Formula	Method	Remark	Reaction enthalpy at 298 K [kJ/mol]
gas-phase reaction WMe6 + NH3 → WMe5(NH2) + CH4	r2SCAN-D4//PBE0-D3(BJ)	not checked against measurements	-92.2